DFT results

When MeSH adsorbed on bare Ir(111) (non-dissociative adsorption, θ = 0.98 nm⁻²) is calculated with vdW-DF2, the min. d(S–Ir), adsorbate S to surface Ir is 2.42 Å.